Simulation summary

CaLa2Zn3 (P4/mmm) | HISS | volume 26.8 Å³/atom